Crystal; Symmetry; Case; Method; Remark; Result
Mg₂Pb₃S₄Se; R-3m; -; r2SCAN; -; directionally averaged hole effective mass (harmonic mean) 0.295 m0
Zr₃PtPd₂Zn₃; P31m; -; PBEsol; -; average DOS within approximately ±0.4 eV of the Fermi level 0.691 states/eV per atom
Y₄Ru₂Ag; R-3m; (0001) facet, 7.7 Å slab; HSE06; doubtful: it includes the strain energy of another functional's geometry; surface energy per unit area 1.01 J m⁻²
V₄Cr₃Ru; Pmmm; -; PBEsol; -; V/N 12.2 A^3/atom
CsKSb3; #69; Rb-for-K substitution, 1/6 substitution; HSE06; doubtful: it includes the strain energy of another functional's geometry; substitutional energy -0.04 eV
Sc6Ag5Sn; Immm; -; r2SCAN+D3(BJ); -; average DOS within approximately ±0.4 eV of the Fermi level 0.843 states/eV per atom
Hf₅NbPd₄Al₆; Amm2; -; r2SCAN; -; V/N 18.0 A^3/atom
LiTlCl₄; C2/m; Vac_Cl[0] defect (next to 2 Li and 1 Tl), simulation box of 36 atoms; r2SCAN+D3(BJ); doubtful: the moment doesn't fit the electron count, so bands are partly filled on this k-mesh; "total spin magnetic moment of the cell 0.500 μB; largest local magnetic moment (spin contribution) 0.136 μB"